Relaxed structures from a DFT study of these cases:
- an O vacancy with added 2 H near the interface of Al2O3 on In0.5Ga0.5As(110)
- an O vacancy near the interface of Al2O3 on In0.5Ga0.5As(110)

They can include metastable forms and reference structures, such as a clean host or a free molecule. Learned potentials proposed many of the starting structures, and made any amorphous part.

A periodic cell (Al60As54Ga30H6In24O89, charge +1, net moment 1 μB), relaxed in HSE06:
263
Lattice="11.849 0 0 0 12.4576 0 0.4713 -0.3127 30.4117" pbc="T T T"
As 1.613 4.099 0.169
As 1.599 8.2 0.208
As 7.352 8.268 0.183
As 1.597 12.396 0.336
As 7.816 4.155 0.447
Ga 3.066 6.156 0.501
Ga 9.073 1.925 0.65
Ga 8.896 6.473 0.677
Ga 8.934 10.048 0.718
As 7.736 12.292 0.824
Ga 2.706 2.057 0.904
Ga 2.695 10.263 0.875
H 8.548 12.303 2.107
In 0.19 4.089 2.379
In 6.095 4.116 2.499
In 0.252 8.181 2.457
In 6.043 8.164 2.466
In 0.136 12.316 2.52
As 4.433 2.067 2.639
As 4.42 6.116 2.588
As 10.42 6.164 2.583
As 4.389 10.204 2.644
As 10.463 1.991 2.66
As 10.424 10.2 2.656
In 5.82 12.349 2.689
As 1.658 4.038 4.596
As 7.624 4.02 4.635
Ga 8.996 6.104 4.649
As 1.711 8.139 4.637
As 7.591 8.158 4.604
Ga 8.966 1.933 4.674
Ga 3.031 1.972 4.71
Ga 3.098 6.072 4.665
Ga 3.04 10.228 4.726
Ga 8.957 10.23 4.663
As 1.692 12.317 4.652
As 7.563 12.316 4.676
In 6.025 3.975 6.724
In 11.917 3.979 6.68
As 4.424 6.04 6.743
As 10.327 6.054 6.74
In 6.011 8.12 6.702
In 11.919 8.128 6.672
As 10.331 10.213 6.719
In 11.931 12.288 6.717
As 4.403 1.915 6.779
As 10.327 1.896 6.758
As 4.425 10.205 6.77
In 5.999 12.297 6.775
Ga 3.003 1.883 8.834
Ga 8.963 1.865 8.845
As 1.627 3.948 8.799
As 7.597 3.934 8.831
Ga 3.014 6.016 8.772
Ga 8.957 6.021 8.817
As 1.651 8.098 8.765
As 7.596 8.098 8.797
Ga 3.022 10.174 8.809
Ga 8.958 10.181 8.776
As 1.651 12.253 8.823
As 7.591 12.255 8.849
As 4.413 5.968 10.811
In 11.903 8.066 10.834
As 10.306 10.15 10.846
As 4.36 1.834 10.924
In 5.984 3.884 10.898
In 11.896 3.899 10.897
As 10.308 5.984 10.911
In 5.989 8.052 10.865
As 4.411 10.136 10.862
In 5.967 12.24 10.903
In 11.915 12.223 10.91
As 10.296 1.829 10.966
Ga 3.046 5.918 12.84
Ga 8.85 10.158 12.837
As 1.695 8.004 12.872
Ga 3.057 10.092 12.917
Ga 3.037 1.79 13.031
Ga 8.903 1.812 13.048
As 1.668 3.863 12.966
As 7.533 3.889 13.035
Ga 8.901 5.956 12.963
As 7.541 8.036 12.983
As 1.672 12.15 13
As 7.493 12.225 13.034
In 11.814 7.994 14.81
As 10.221 10.025 14.833
As 4.308 5.901 14.95
As 10.282 5.891 15.018
In 5.883 7.945 15.021
As 4.385 10.077 15.017
In 11.837 12.079 15.008
As 10.449 1.796 15.085
In 12.005 3.915 15.093
As 4.415 1.783 15.169
In 5.983 3.846 15.16
In 6.041 12.127 15.262
Ga 2.583 6.32 16.665
Ga 8.743 9.623 16.766
Ga 2.7 9.913 16.794
Ga 2.813 1.959 17.046
As 8.009 11.997 17.04
As 7.911 3.564 17.108
Ga 8.964 5.812 17.111
As 1.042 8.149 17.101
As 1.643 12.208 17.058
As 7.294 7.665 17.241
As 1.517 4.174 17.325
Ga 9.802 1.834 17.471
H 9.892 8.868 17.813
O 3.59 6.715 18.237
H 3.521 9.508 18.188
H 7.168 3.641 18.424
H 10.84 10.385 18.387
O 10.936 2.998 18.519
O 3.452 1.536 18.924
O 9.965 5.615 18.886
O 10.455 0.715 19.035
O 5.016 4.184 19.127
Al 11.42 4.622 19.174
Al 3.921 8.084 19.338
Al 11.105 11.614 19.336
Al 2.182 0.252 19.382
Al 3.865 5.452 19.405
O 5.332 9.196 19.544
Al 9.873 9.208 19.504
O 8.181 10.025 19.504
Al 7.141 8.569 19.626
O 8.842 7.823 19.925
Al 11.244 2.032 20.032
Al 4.051 2.825 19.989
O 0.863 11.425 19.988
O 6.368 11.719 19.999
O 2.825 4.243 20.222
O 3.309 11.342 20.181
O 1.166 1.542 20.283
Al 9.013 6.176 20.279
O 2.339 8.478 20.266
Al 4.98 10.733 20.344
O 5.984 2.416 20.435
Al 6.278 4.14 20.383
O 0.716 5.808 20.356
O 4.585 6.738 20.402
O 7.374 5.513 20.518
O 11.381 8.717 20.544
Al 1.977 10.205 20.56
O 10.112 10.897 20.726
Al 8.19 11.282 20.711
Al 6.38 0.793 20.788
O 10.991 3.746 20.799
Al 0.844 7.527 20.826
O 8.116 0.626 21.086
O 6.77 8.073 21.384
Al 1.692 4.746 21.483
Al 5.931 6.481 21.542
O 10.724 1.297 21.681
O 3.592 2.263 21.666
Al 1.905 1.928 21.827
O 5.429 4.663 21.851
O 9.849 6.044 21.885
Al 11.242 10.052 21.913
O 5.263 0.49 22.052
O 5.045 10.292 22.095
Al 9.063 1.506 22.231
O 1.259 10.004 22.157
Al 10.218 4.321 22.281
O 7.808 10.584 22.338
O 1.186 3.341 22.536
Al 6.513 9.353 22.549
O 8.775 3.233 22.613
O 0.609 7.165 22.645
O 2.665 5.563 22.691
O 1.463 0.616 22.954
Al 4.858 2.058 22.988
Al 10.681 7.25 22.998
Al 11.518 0.517 23.056
O 5.217 6.717 23.128
O 10.481 8.979 23.114
Al 4.796 11.695 23.238
Al 4.363 5.14 23.312
O 11.101 11.331 23.254
O 8.994 0.523 23.698
O 11.156 4.489 23.741
Al 2.01 9.749 23.725
O 2.931 8.272 23.832
O 6.484 2.042 23.87
Al 2.002 6.722 23.895
Al 8.007 11.473 23.913
O 4.322 3.517 24.018
O 4.125 0.817 24.135
Al 7.622 3.376 24.12
O 3.253 10.981 24.128
O 6.187 8.826 24.171
O 6.309 11.775 24.16
Al 0.502 3.098 24.308
O 11.221 1.656 24.36
Al 4.568 7.743 24.386
Al 2.388 0.668 24.484
O 10.189 6.835 24.626
Al 10.763 10.123 24.553
O 6.951 4.83 24.652
O 2.109 2.341 24.947
O 3.649 6.112 24.887
O 0.73 9.764 24.897
O 8.909 10.353 24.911
Al 9.54 1.364 25.228
Al 6.035 0.732 25.273
O 8.852 2.998 25.347
Al 11.284 5.441 25.271
O 0.955 6.496 25.375
Al 3.739 2.901 25.562
O 7.761 0.549 25.942
O 12.139 3.94 25.861
Al 6.599 8.587 25.885
O 2.091 -0.105 26.026
Al 3.366 11.128 25.967
O 7.571 7.092 26.057
O 4.865 8.261 26.099
Al 9.319 7.126 26.153
O 5.033 1.881 26.318
Al 6.89 5.395 26.284
O 10.807 10.406 26.328
O 4.98 11.573 26.276
Al 3.822 5.709 26.625
O 3.032 4.085 26.729
Al 0.68 10.033 26.75
O 10.239 5.739 26.751
O 2.557 9.807 26.801
Al 9.03 10.188 26.75
O 10.127 1.504 26.872
O 7.182 9.909 26.888
O 5.411 5.538 27.064
Al 1.222 6.912 27.134
Al 9.02 3.132 27.152
Al 1.364 3.756 27.26
O 9.489 8.465 27.274
O 2.94 7.063 27.412
O 7.763 4.385 27.479
Al 3.779 8.66 27.478
O 12.184 8.367 27.572
Al 7.961 0.419 27.708
Al 5.803 10.82 27.659
Al 1.786 0.399 27.803
O 0.975 2.053 27.808
O 0.785 5.364 27.943
O 0.52 11.542 27.94
O 9.117 11.546 27.955
Al 4.98 1.282 28.068
Al 11.116 1.937 28.245
O 6.32 -0.041 28.272
O 3.417 0.605 28.255
O 8.079 2.065 28.257
O 10.439 3.592 28.307
Al 10.896 5.294 28.341
O 4.783 9.669 28.436
Al 10.699 8.327 28.617
Al 6.979 3.383 28.841
Al 10.752 11.553 28.789
O 5.457 2.645 28.99
O 10.532 6.679 29.342
O 10.713 0.783 29.499
O 10.597 9.882 29.489
H 4.602 5.85 29.754

A periodic cell (Al60As54Ga30H6In24O89), relaxed in HSE06:
263
Lattice="11.849 0 0 0 12.4576 0 0.4713 -0.3127 30.4117" pbc="T T T"
As 7.354 8.237 0.148
As 1.616 4.098 0.152
As 1.606 8.205 0.196
As 1.597 12.4 0.341
As 7.837 4.108 0.408
Ga 3.063 6.157 0.485
Ga 9.091 1.868 0.606
Ga 8.9 6.436 0.631
Ga 8.933 10.02 0.676
Ga 2.707 10.271 0.843
As 7.742 12.262 0.81
Ga 2.708 2.06 0.882
H 8.542 12.27 2.099
In 0.191 4.104 2.35
In 6.103 4.135 2.449
In 0.246 8.195 2.43
In 6.046 8.182 2.429
As 10.417 6.176 2.548
In 0.134 12.325 2.503
As 10.468 2.002 2.616
As 4.441 2.095 2.605
As 4.427 6.135 2.561
As 4.4 10.226 2.611
As 10.419 10.212 2.612
In 5.818 12.376 2.656
Ga 8.96 1.987 4.614
As 1.659 4.091 4.56
As 7.623 4.076 4.586
Ga 3.099 6.123 4.633
Ga 8.995 6.158 4.606
As 1.715 8.19 4.601
As 7.587 8.209 4.564
Ga 8.948 10.282 4.606
As 1.702 12.368 4.615
As 7.558 12.371 4.637
Ga 3.033 2.029 4.669
Ga 3.045 10.278 4.687
In 11.914 4.067 6.639
In 11.918 8.215 6.63
As 10.33 10.3 6.642
As 4.398 2.005 6.734
As 10.326 1.984 6.684
In 6.018 4.065 6.669
As 4.414 6.126 6.714
As 10.327 6.143 6.691
In 6.003 8.201 6.66
As 4.422 10.288 6.731
In 5.991 12.385 6.735
In 11.927 12.375 6.661
Ga 3.001 6.139 8.747
As 1.638 8.218 8.726
As 7.59 8.216 8.745
Ga 8.946 10.302 8.68
As 1.65 -0.085 8.754
As 7.584 -0.077 8.796
Ga 2.994 2.009 8.787
Ga 8.962 1.99 8.76
As 1.617 4.072 8.757
As 7.595 4.061 8.761
Ga 8.956 6.143 8.762
Ga 3.013 10.29 8.77
As 10.286 10.3 10.728
In 5.947 -0.057 10.849
In 11.898 -0.085 10.821
In 5.972 4.056 10.818
As 4.388 6.132 10.79
In 5.973 8.2 10.812
In 11.889 8.223 10.8
As 4.408 10.289 10.814
As 4.357 2.006 10.861
As 10.294 1.991 10.855
In 11.898 4.066 10.866
As 10.292 6.137 10.86
Ga 8.778 10.325 12.671
As 1.678 8.233 12.843
As 1.725 -0.107 12.857
Ga 8.871 1.979 12.899
As 1.693 4.093 12.925
Ga 8.855 6.116 12.896
Ga 3.055 6.17 12.86
As 7.494 8.196 12.936
Ga 3.102 10.28 12.907
As 7.447 -0.055 12.975
Ga 3.032 2.003 12.97
As 7.471 4.051 12.962
As 10.218 10.286 14.581
In 11.818 -0.136 14.752
In 11.783 8.232 14.78
As 10.406 2.018 14.854
As 10.29 6.106 14.91
In 11.956 4.089 14.994
As 4.272 6.185 15.017
As 4.432 10.316 15.023
In 5.845 4.072 15.065
In 5.988 8.21 15.124
As 4.297 1.969 15.151
In 6.086 -0.02 15.294
Ga 8.916 10.524 16.622
Ga 2.46 6.377 16.747
Ga 2.73 9.991 16.78
As 7.803 3.969 16.87
As 1.496 12.222 16.948
Ga 9.323 1.9 17.049
Ga 8.964 6.141 16.994
Ga 2.673 1.991 17.063
As 1.006 8.284 17.081
As 7.683 8.277 17.2
H 10.522 10.883 17.183
As 1.315 4.164 17.34
As 7.712 0.052 17.375
H 7.084 3.936 18.194
H 3.475 9.599 18.213
O 3.508 6.671 18.312
O 10.535 2.574 18.427
Al 11.326 11.297 18.589
O 9.881 5.499 18.811
H 10.751 9.624 18.769
O 3.365 1.493 18.871
Al 11.066 4.192 18.954
O 5.043 4.133 19.124
O 10.464 0.153 19.216
Al 2.149 0.103 19.322
Al 3.867 5.375 19.434
Al 3.9 7.997 19.444
O 5.288 9.115 19.571
O 0.882 11.074 19.645
Al 7.146 8.643 19.687
O 5.99 11.823 19.704
Al 11.086 1.597 19.938
O 8.835 7.773 19.904
O 8.161 10.077 19.856
Al 4.088 2.72 19.955
Al 9.87 9.186 20.034
O 2.87 4.125 20.211
O 1.089 1.297 20.253
Al 9.034 6.115 20.253
Al 4.905 10.697 20.311
O 3.224 11.317 20.287
O 6.011 2.358 20.425
Al 6.287 4.088 20.406
O 4.614 6.648 20.434
O 2.349 8.405 20.374
O 7.38 5.477 20.517
O 0.871 5.784 20.543
Al 1.946 10.12 20.588
Al 6.355 0.678 20.683
O 10.89 3.557 20.651
Al 0.924 7.415 21.049
O 11.296 8.416 21.007
O 10.172 10.634 21.117
Al 8.52 11.228 21.09
O 8.07 0.505 21.157
O 6.792 8.068 21.442
Al 1.784 4.659 21.499
O 3.606 2.143 21.626
Al 5.979 6.449 21.572
O 10.656 1.185 21.719
Al 1.908 1.802 21.729
O 9.895 5.961 21.846
O 5.478 4.605 21.886
O 5.332 0.435 22.065
O 5.071 10.247 22.072
Al 10.274 4.226 22.188
Al 11.307 9.932 22.216
O 1.283 9.994 22.228
Al 9.006 1.445 22.28
O 1.213 3.224 22.452
O 8.786 3.181 22.626
Al 6.551 9.369 22.624
O 7.841 10.603 22.612
O 2.715 5.444 22.776
O 1.498 0.532 22.923
O 0.687 7.124 22.851
Al 11.555 0.436 23.03
Al 4.896 1.98 22.964
Al 10.725 7.216 22.977
O 5.245 6.661 23.157
Al 4.786 11.637 23.192
Al 4.428 5.069 23.346
O 10.527 8.908 23.43
O 11.179 11.297 23.483
O 11.224 4.399 23.664
O 9.027 0.524 23.8
Al 2.017 9.673 23.807
O 6.496 1.959 23.893
O 2.96 8.209 23.911
O 4.355 3.435 24.014
Al 2.061 6.625 23.98
O 4.141 0.757 24.143
Al 7.622 3.295 24.127
Al 0.595 3.073 24.225
O 6.182 8.767 24.227
O 3.251 10.925 24.153
O 6.196 11.655 24.219
O 11.35 1.63 24.309
Al 7.942 11.559 24.254
Al 4.605 7.685 24.427
Al 2.398 0.605 24.471
O 10.162 6.662 24.575
O 6.924 4.733 24.682
Al 10.771 10.114 24.765
O 2.14 2.29 24.92
O 3.706 6.048 24.942
O 0.769 9.737 25.028
Al 9.79 1.44 25.147
O 8.939 10.368 25.092
Al 11.295 5.351 25.222
Al 5.88 0.607 25.306
O 8.889 2.942 25.344
O 0.981 6.39 25.433
Al 3.751 2.845 25.553
O 12.15 3.856 25.815
O 7.59 0.295 25.929
Al 6.604 8.515 25.938
O 2.128 -0.129 26.047
Al 3.352 11.056 25.983
O 7.572 7.011 26.056
Al 9.327 7.017 26.105
O 4.878 8.182 26.168
Al 6.889 5.323 26.301
O 4.993 1.816 26.359
O 4.939 11.516 26.37
O 10.833 10.324 26.552
O 3.04 4.023 26.727
Al 3.851 5.639 26.675
O 10.26 5.649 26.733
O 10.157 1.406 26.835
O 2.592 9.744 26.875
Al 0.734 9.944 26.861
Al 9.003 10.085 26.873
O 7.156 9.813 26.987
Al 9.016 3.052 27.138
O 5.434 5.447 27.133
Al 1.366 3.684 27.217
Al 1.236 6.806 27.172
O 9.489 8.338 27.263
O 7.786 4.319 27.477
O 2.951 6.978 27.463
Al 3.793 8.578 27.547
O 12.213 8.263 27.622
Al 7.891 0.316 27.672
Al 5.773 10.748 27.739
Al 1.814 0.361 27.817
O 0.982 2 27.796
O 0.782 5.254 27.958
O 0.589 11.489 27.988
O 9.069 11.491 28.003
Al 4.975 1.23 28.114
Al 11.128 1.858 28.223
O 8.046 1.973 28.181
O 3.414 0.584 28.339
O 10.426 3.497 28.287
Al 10.889 5.2 28.323
O 6.287 -0.111 28.353
O 4.774 9.587 28.532
Al 10.698 8.234 28.605
Al 10.759 11.472 28.709
Al 6.988 3.319 28.82
O 5.466 2.599 29.02
O 10.529 6.585 29.335
O 10.586 9.808 29.45
O 10.72 0.703 29.463
H 4.6 5.856 29.74

A periodic cell (Al60As54Ga30H6In24O89, charge +1, net moment 1 μB), relaxed in HSE06:
263
Lattice="11.849 0 0 0 12.4576 0 0.4713 -0.3127 30.4117" pbc="T T T"
As 1.541 4.035 0.19
As 1.546 8.139 0.215
As 7.347 8.211 0.159
As 7.817 4.086 0.429
As 1.512 12.317 0.375
Ga 3.003 6.087 0.51
Ga 9.082 1.867 0.629
Ga 8.89 6.405 0.643
Ga 8.919 9.999 0.705
As 7.732 12.245 0.82
Ga 2.609 1.984 0.921
Ga 2.654 10.201 0.865
H 8.521 12.26 2.114
In 0.15 4.059 2.401
In 6.017 8.13 2.439
In 6.051 4.078 2.457
In 0.206 8.144 2.46
As 4.388 2.032 2.605
As 4.386 6.087 2.577
As 10.378 6.13 2.576
As 4.362 10.169 2.619
In 0.087 12.264 2.56
As 10.435 1.954 2.655
As 10.377 10.157 2.664
In 5.783 12.321 2.665
Ga 8.916 1.932 4.643
As 1.629 4.038 4.598
As 7.577 4.017 4.591
Ga 8.946 6.103 4.625
As 1.679 8.137 4.626
As 7.539 8.152 4.593
Ga 2.995 1.968 4.684
Ga 3.065 6.072 4.659
Ga 3.01 10.223 4.704
Ga 8.902 10.22 4.658
As 1.662 12.31 4.66
As 7.518 12.313 4.654
As 4.359 1.939 6.745
As 10.289 1.924 6.714
In 5.971 4.003 6.668
In 11.878 4.01 6.673
As 4.378 6.068 6.744
As 10.286 6.083 6.705
In 5.963 8.145 6.694
In 11.878 8.156 6.654
As 10.282 10.235 6.711
In 5.951 12.322 6.749
In 11.883 12.309 6.71
As 4.382 10.23 6.753
As 1.605 8.154 8.749
Ga 2.953 1.936 8.79
Ga 8.916 1.926 8.783
As 1.586 4.008 8.79
As 7.554 3.997 8.753
Ga 2.971 6.077 8.781
Ga 8.912 6.079 8.77
As 7.544 8.152 8.789
Ga 2.969 10.23 8.785
Ga 8.9 10.234 8.764
As 1.598 12.306 8.812
As 7.545 12.315 8.816
In 5.929 3.983 10.795
As 4.353 6.07 10.839
In 11.841 8.152 10.803
As 4.357 10.224 10.836
As 10.246 10.225 10.837
As 4.317 1.93 10.856
As 10.254 1.921 10.884
In 11.855 3.994 10.887
As 10.256 6.068 10.858
In 5.942 8.148 10.866
In 5.912 12.324 10.861
In 11.847 12.299 10.893
Ga 2.99 1.924 12.945
Ga 8.857 1.908 12.935
As 7.46 3.99 12.915
Ga 2.966 6.093 12.876
Ga 8.817 6.06 12.878
As 1.608 8.16 12.855
Ga 3.014 10.211 12.896
Ga 8.816 10.255 12.852
As 1.615 4.005 12.969
As 7.477 8.14 13.003
As 1.645 12.288 12.953
As 7.457 12.311 12.975
In 11.759 8.131 14.816
As 10.292 10.272 14.831
As 10.389 1.915 14.945
In 5.722 4.057 14.888
As 10.203 6.06 14.915
In 11.876 4.051 15.048
As 4.316 10.161 15.013
In 5.898 -0.153 15.102
As 4.294 1.915 15.063
As 4.087 6.102 15.066
In 5.858 8.069 15.097
In 11.971 12.287 15.071
As 7.583 4.076 16.747
Ga 2.648 9.785 16.812
Ga 8.926 10.105 16.814
Ga 2.268 6.293 16.881
As 7.844 -0.094 17.008
Ga 9.064 2.127 16.962
Ga 8.889 6.17 17
Ga 2.742 2.114 17.063
As 1.919 12.143 17.143
As 0.845 8.213 17.184
As 7.463 8.165 17.26
As 1.071 4.153 17.448
H 6.843 3.937 18.039
H 3.529 9.315 18.117
H 10.126 9.939 18.139
H 7.031 -0.167 18.267
O 3.494 6.638 18.298
O 9.785 2.853 18.58
O 3.798 1.814 18.733
O 9.759 5.79 18.818
Al 10.804 4.364 18.863
Al 0.631 -0.195 19.178
O 11.065 0.685 19.215
O 5.236 4.323 19.204
Al 3.46 0.142 19.289
Al 3.87 8.027 19.377
O 5.274 -0.201 19.523
Al 3.966 5.463 19.469
O 5.307 9.05 19.496
Al 10.393 9.314 19.672
Al 7.122 8.769 19.761
O 0.466 10.633 19.807
O 8.92 8.229 19.863
Al 10.45 2.003 20.043
Al 4.296 2.924 19.982
O 1.89 0.689 20.198
O 2.994 4.191 20.202
O 7.156 10.507 20.19
O 3.352 10.962 20.152
Al 9.023 6.509 20.277
Al 5.178 10.612 20.299
O 6.173 2.477 20.421
O 2.357 8.336 20.357
Al 6.468 4.227 20.477
O 7.44 5.706 20.535
O 4.613 6.746 20.464
Al 1.927 10.041 20.54
Al 6.287 0.757 20.594
O 10.813 3.724 20.579
O 0.899 5.741 20.625
O 11.414 8.44 20.855
O 9.968 10.576 20.873
Al 0.984 7.384 21.049
O 7.986 0.516 21.087
Al 8.39 11.215 21.201
Al 1.86 4.603 21.487
O 6.874 8.113 21.499
O 3.781 2.201 21.608
Al 5.972 6.552 21.592
O 10.325 1.364 21.733
Al 2.115 1.643 21.65
O 9.93 6.177 21.817
O 5.591 4.695 21.927
O 5.4 0.388 22.039
Al 11.29 10.042 22.012
Al 10.313 4.429 22.134
O 5.141 10.242 22.095
O 1.249 3.076 22.244
O 1.29 10.01 22.2
Al 8.55 1.609 22.43
O 8.863 3.458 22.598
Al 6.615 9.403 22.699
O 7.888 10.653 22.772
O 1.443 0.53 22.888
Al 11.43 0.576 22.895
Al 5.062 1.98 22.933
O 2.734 5.329 22.86
O 0.74 7.201 22.857
Al 10.784 7.316 22.999
O 5.214 6.726 23.162
Al 4.793 11.628 23.173
O 6.869 2.17 23.255
O 10.556 9.015 23.292
O 11.072 11.395 23.275
Al 4.527 5.073 23.415
O 11.386 4.528 23.539
Al 1.999 9.664 23.749
O 8.966 0.612 23.885
O 4.549 3.387 24.047
Al 7.692 3.555 24.02
Al 2.101 6.614 23.979
O 2.968 8.219 23.961
O 4.184 0.765 24.107
Al 0.673 3.112 24.087
O 3.238 10.94 24.124
O 11.362 1.733 24.214
O 6.206 8.777 24.285
O 6.146 11.647 24.269
Al 2.399 0.586 24.408
Al 7.915 11.636 24.376
Al 4.619 7.711 24.472
O 10.207 6.736 24.573
O 6.823 4.819 24.719
Al 10.753 10.209 24.652
O 2.188 2.303 24.804
O 3.767 6.038 24.972
O 0.765 9.862 24.966
Al 9.843 1.603 25.079
O 8.922 10.396 25.111
Al 11.349 5.388 25.18
O 8.872 3.063 25.301
O 1.019 6.411 25.427
Al 3.787 2.785 25.514
Al 5.686 0.25 25.609
O 12.184 3.861 25.708
O 2.158 -0.1 26.024
O 7.451 0.216 25.999
Al 6.614 8.524 25.995
Al 3.251 10.977 25.952
O 7.597 7.026 26.095
Al 9.36 7.044 26.121
O 4.882 8.201 26.217
O 4.944 1.696 26.391
Al 6.875 5.368 26.363
O 10.824 10.315 26.468
O 4.843 11.349 26.454
O 3.067 3.971 26.687
Al 3.859 5.605 26.703
O 10.297 5.658 26.696
O 10.127 1.481 26.774
Al 0.684 9.932 26.823
O 2.537 9.689 26.88
Al 9.034 10.096 26.88
Al 8.987 3.066 27.119
Al 1.366 3.67 27.13
O 7.152 9.819 27.058
O 5.433 5.473 27.218
Al 1.236 6.8 27.174
O 9.494 8.353 27.294
O 7.779 4.333 27.492
O 2.947 6.944 27.48
O 12.191 8.252 27.602
Al 3.764 8.547 27.584
Al 7.855 0.296 27.718
O 0.958 2.003 27.729
Al 1.789 0.368 27.787
O 0.791 5.219 27.914
Al 5.746 10.669 27.861
O 0.559 11.501 27.949
O 9.091 11.512 28.005
Al 4.921 1.244 28.204
Al 11.106 1.879 28.189
O 8.013 1.971 28.155
O 10.401 3.509 28.267
Al 10.899 5.195 28.301
O 6.222 -0.135 28.377
O 3.361 0.592 28.397
Al 10.704 8.229 28.633
O 4.72 9.527 28.626
Al 6.986 3.329 28.835
Al 10.767 11.491 28.765
O 5.453 2.63 29.031
O 10.534 6.566 29.327
O 10.712 0.736 29.446
O 10.592 9.813 29.465
H 4.532 5.781 29.76
